First-principles data

At the r2SCAN+rVV10 level, cation-deficient wurtzite ZnO with 6.25% of cation sites vacant to compensate Sc on 12.5% of cation sites (stress-free, one quasi-random Zn39Sc6O48 cell) (remark: not checked against measurements) shows an electromechanical coupling coefficient k_t² of 16.5 %. At the DFT (r2SCAN) level, an O atom (bonded to 3 In; 2.15 Å from the defect) at interstitial H (charge -1; as a hydroxyl; nearest metals In at 2.6 Å, In at 2.7 Å, In at 2.8 Å, Zn at 3.2 Å and In at 3.2 Å) in amorphous multicomponent oxide with In, Ga and Zn cations in a mole ratio of 4:1:1 (remark: not checked against measurements; a learned potential made the glass; it may ionize in a larger cell; metals trap two of the electrons, and in HSE06 such forms are almost never as stable as charge +1; without the cell's charged background, about 0.2 eV higher per unit of positive charge; with the core hole its sign may differ) shows an initial-state O 1s core-level binding energy shift relative to the O average in the defect-free film of -0.73 eV and an initial-state oxygen 1s core-electron binding energy minus that of the same atom without the defect of 0.00 eV. According to transition-state theory on RPBE with r2SCAN+rVV10's prefactor, a single Bi adatom at an A step (with a square microfacet) of Re(0001) (remark: the same calculation in r2SCAN+rVV10 missed its lab check on barriers) has a hop-over (roll-over) step-descent rate per path at 25 °C of 1.9e+08 s⁻¹, a hop-over (roll-over) step-descent rate per path at 100 °C of 1.1e+09 s⁻¹, a hop-over (roll-over) step-descent rate per path at 250 °C of 8.5e+09 s⁻¹ and a hop-over (roll-over) step-descent rate per path at 400 °C of 2.6e+10 s⁻¹. At the hybrid DFT (HSE06) level, Ir on Ta's site in Ta3N5 in Cmcm (on the 8f site with 6 N neighbours at a mean 2.09 Å, with the pure elements as reservoirs) (remark: a hybrid suits this metal reservoir poorly; not checked against measurements) shows a midgap formation energy of 6.94 eV, a ground-state defect charge for EF − EV = Eg/2 of -1 e, a formation energy at the VBM for charge state +5 of 3.22 eV, a formation energy at the VBM for charge state +4 of 3.71 eV, a formation energy at the VBM for charge state +3 of 4.35 eV and a formation energy at the VBM for charge state +2 of 5.14 eV. According to PBEsol on HSE06 geometries, Lu on Hf's site next to Ti on Hf's site in monoclinic HfO2 in P21/c (charge +1, spin 1, about C1 symmetry, nucleus: O with 2 Hf at 2.13 to 2.21 Å and 1 Lu at 2.30 Å, 5.09 Å from the atom with the most spin) has a ¹⁷O isotropic hyperfine coupling constant of -9.31 MHz, an anisotropic ¹⁷O hyperfine coupling constant b (A∥ = a + 2b) of -34.8 MHz, an eQV_zz/h at the ¹⁷O nucleus of -7.39 MHz and an atomic spin population (Voronoi partitioning) of 0.489 electrons. According to DFT (r2SCAN), an O atom (bonded to 3 In and 1 Zn; to 2 In and 1 Zn without the defect; 2.77 Å from the defect) at an O vacancy holding one H (charge +1; as H on metal; the missing O was bonded to 2 In and 2 Zn; nearest metals In at 1.9 Å, Zn at 2.0 Å, Zn at 2.4 Å, In at 2.6 Å and Ga at 3.5 Å) in amorphous multicomponent oxide with In, Ga and Zn cations in a mole ratio of 5:1:3 (remark: not checked against measurements; a learned potential made the glass; without the cell's charged background, about 0.2 eV higher per unit of positive charge; with the core hole its sign may differ) has an initial-state O 1s core-level binding energy shift relative to the O average in the defect-free film of -0.07 eV and an initial-state oxygen 1s core-electron binding energy minus that of the same atom without the defect of -0.04 eV. According to DD-r2SCAN, the In-In pair (In(Sn)–In(Sn)) in rutile tin dioxide (in its lowest form at each charge) (remark: the supercell may bias an open shell's anisotropy; not checked against measurements) has a dΔE_f/dε for (001) in-plane biaxial strain (positive in tension), q = -1, εF = 0 at the VBM of -154 meV/%, a strain sensitivity of the defect formation energy under [100] uniaxial tensile stress, signed minimum over orientations (q = -1, Fermi level at VBM) of -32 meV/% and a max. dE_f/dε over orientations (uniaxial stress ∥ [100], tensile ε > 0, q = -1, EF = E_VBM) of -29 meV/%. At the DFT (r2SCAN) level, H interstitial in 1:1:4 (In:Ga:Zn) amorphous In-Ga-Zn oxide (156-atom sample no. 1) (remark: a learned potential made the glass; the activation energy is too high, to judge by measurements) shows an Em (long-range, from the deepest site), q = +1 of 1.07 eV. According to HSE06 on r2SCAN geometries, an O atom (bonded to 2 In and 2 Ga; 2.63 Å from the defect) at an O vacancy with one H 2.1 Å away (charge -1; as H on metal; the missing O was bonded to 1 In and 2 Ga; the metals nearest to the vacant site are Ga at 1.6 Å, Ga at 1.6 Å, In at 2.3 Å, Ga at 3.5 Å and Ga at 3.8 Å) in amorphous multicomponent oxide with In, Ga and Zn cations in a mole ratio of 2:3:1 (remark: such values missed their lab check; a learned potential made the glass; metals trap two of the electrons, and in HSE06 such forms are almost never as stable as charge +1; the sign means little, as η is near 1) has a NQCC C_Q for ¹⁷O of 2.23 MHz. At the HISS level, Zn on Si's site next to interstitial O in diamond cubic Si in Fd-3m (net spin 0 μB at charge 0 and 1 μB at charge -1, in a metastable form at charge 0) shows a generalised configuration coordinate offset ΔQ between the 0 and -1 charge states of 4.03 amu^½ Å and a max. atomic displacement, 0/-1 of 0.34 angstrom. At the PBE0-D3(BJ)/SMD//B3LYP-D4 level, the aqueous cleavage of the Al-N bond of Al(OH)2(H2O)-NHAl(OH)2(H2O) (a cluster model of AlN) by HF2⁻ with NH4⁺ (3 further explicit waters, etchant at 1 mol/L, its parts already together, a path on which the metal first binds the new group) (remark: this method missed its lab check; the change with temperature is unreliable; the metal has fewer neighbors than in many solids, so may react far more easily than its film; the metal may hold too few waters; ωB97M-V's barriers on metals are below measured ones; forms with a further bridge, which can be much lower, were left out) shows a log10(k_Eyring/s⁻¹) per bond at 80 °C with 1 mol/L pre-associated etchant of 5.1. At the DFT (r2SCAN) level, an excess carbon atom in a-Ta₂N (mean over cells, without zero-point energy) (remark: not checked against measurements; a most stable site has a host atom moved to another place, and a lower one may have been missed; a learned potential made the glass) shows a solution energy at the most stable site per atom, relative to diamond of -1.42 eV. At the HISS level, interstitial Fe in wurtzite gallium nitride (net spin 5 μB at charge +3 and 4 μB at charge +2) (remark: such barriers missed their lab check, and real ones can be far lower) shows a ΔEb for hole capture, q = +2 (classical, from potential energy curves along the configuration coordinate) of 0.07 eV and a Marcus hole-capture barrier, q = +2 of 0.07 eV. At the BEEF-vdW on rescaled rev-vdW-DF2 geometries level, a layer of atomic O on the stepped Ru(10-15) surface (14.8 O atoms/nm²) (remark: the same calculation in rev-vdW-DF2 missed its lab check on pure metals) shows a layer adsorption energy per O atom, referenced to H₂O(g) minus H₂(g), exothermic negative of 0.28 eV. According to DFT (r2SCAN), cleavage on the (001) plane of TiO2 in P42/mnm (rutile-type structure, cut between atomic planes 1.48 Å apart, with Ti and O outermost on both sides) (remark: not checked against measurements; may depend on the slab's thickness) has a relaxed cleavage energy (sum over both faces, 1×1 cell) of 3.23 J/m^2. According to HSE06 on r2SCAN geometries, a Zn atom (bonded to 4 O; 3.20 Å from the defect) at an O vacancy (charge +2; the missing O was bonded to 2 Ga and 2 Zn; nearest metals Zn at 2.1 Å, Ga at 2.5 Å, Ga at 2.6 Å, Ga at 2.6 Å and Zn at 2.7 Å) in amorphous Ga-Zn oxide (Ga:Zn = 1:2) (remark: such values missed their lab check; a learned potential made the glass) has a ⁶⁷Zn quadrupole coupling constant (C_Q) of 16.0 MHz. At the DFT (r2SCAN) level, an In atom (bonded to 6 O; 3.24 Å from the defect) at interstitial H (charge -1; as a hydroxyl; nearest metals Ga at 2.4 Å, In at 2.5 Å, In at 2.6 Å, Ga at 3.1 Å and In at 3.2 Å) in In-Ga-O in the amorphous phase (In:Ga at. ratio 1:1) (remark: not checked against measurements; a learned potential made the glass; metals trap two of the electrons, and in HSE06 such forms are almost never as stable as charge +1; includes a lasting rearrangement of the glass; without the cell's charged background, about 0.2 eV higher per unit of positive charge; with the core hole its sign may differ) shows an initial-state In 1s core-level binding energy shift relative to the In average in the defect-free film of 0.19 eV and an initial-state indium 1s core-electron binding energy minus that of the same atom without the defect of 0.04 eV. According to RPBE on r2SCAN geometries, Li at the Si position in orthorhombic rhodium silicide in Pnma (remark: not checked against measurements) has a heat of solution of lithium (references: bulk Li and bulk Si) of 1.51 eV. At the r2SCAN+rVV10 level, the etch step F2(g) → F (on a further H) + F (on a further N), with the surface's N-H parted, which frees HF (the first reaction of F2 near the Si-N back bond of (*N)3SiF) on amorphous Si3N4 with 4.3 F and 4.3 NH per nm² (near the site: one N that starts bonded to Si at 1.74, Si at 1.77 and Si at 1.79 Å, 1.16 nm² cell) (remark: not checked against measurements; its edge-sharing tetrahedra may be unusually reactive; one patch of a glass that a learned potential made; one site of one small amorphous model; the surface is metastable, as it has a lower form) shows an E(product) − E(separated reactants) of -2.04 eV. According to hybrid DFT (HSE06), interstitial O in amorphous In-Ga-Zn oxide (In:Ga:Zn = 2:1:2) (at a site where it rests at charge 0 as a peroxide ion, with O bonded to Zn at 1.94 Å, Zn at 1.95 Å, and O bonded to Ga at 1.90 Å, Zn at 2.10 Å, Fermi level at the conduction band minimum, against ½O2) (remark: a learned potential made the glass; not checked against measurements, and a related check on crystals missed; one site in one model; includes a lasting rearrangement of the glass) has a formation energy in charge state -2 of -0.67 eV. At the DFT (r2SCAN) level, interstitial C in hexagonal vanadium disilicide in P6₂22 (under 1 bar each of CH4 and H2, if no compound forms) (remark: not checked against measurements) shows a log₁₀ ceq (dissolved C atoms per host atom, T = 100 °C) of -44.9, a log₁₀ ceq (dissolved C atoms per host atom, T = 400 °C) of -22.7 and a log₁₀ ceq (dissolved C atoms per host atom, T = 800 °C) of -12.2. At the DFT (r2SCAN) level, F on O's site in amorphous InGaZnO4 (at an O site originally bonded to Zn at 1.96 Å, In at 2.03 Å, In at 2.08 Å, Fermi level at the conduction band minimum, against ½F2 and ½O2) (remark: a learned potential made the glass; not checked against measurements; one site in one model) shows a formation energy in charge state +1 of -1.11 eV. At the DFT (r2SCAN) level, Pd diffusion via vacancies in tetragonal Nb₄N₃ in I4/mmm (on Nb's site, paired with a vacancy of Nb) (remark: not checked against measurements) shows a vacancy–solute binding energy, positive for attraction of 0.50 eV. At the rev-vdW-DF2 level, the surface step TaF₅* + Al* → TaF₄* + AlF* on the Al-terminated Al₃Ta(110) surface carrying 17.2 preadsorbed Al per nm² (1.4 nm² cell) (remark: the barrier may be too low, as DFT didn't follow the whole path; DFT didn't follow the whole path) shows a r(Ta···F) of the scissile bond in the transition structure of 1.97 angstrom, a F-Al bond length in the transition state (forming bond) of 2.38 angstrom, a rigid-slab imaginary frequency at the first-order saddle point, given as a positive number of 160 1/cm, a net QTAIM charge on the adsorbate in the transition state of -1.89 e and a zero-point vibrational energy correction to the forward reaction barrier of 0.00 eV.